luberoite (Pt₅Se₄) / PBEsol / resistivity rise at 300 K: 0.36 % per K / resistivity at 77 K: 3.9 μΩ cm / resistivity of 8nm wire along best of three axes at 300 K: 49 μΩ cm / current weighted mean free path at 300 K: 13 nm / Drude lifetime at 300 K: 19 fs / electronic thermal conductivity by Wiedemann Franz at 300 K: 33 W/(m K)